formula & case & functional & remark & ⁷¹Ga quadrupole coupling C_Q (eQV_zz/h) [MHz] \\
\hline
amorphous InGaZnO4 of low density (4.75 g/cm³) & Ga atom (bonded to 5 O at 1.88 to 2.03 Å), defect-free, quenched sample 3 & HSE06 on r2SCAN geometries & such values missed their lab check; a learned potential made the glass & -14.9 \\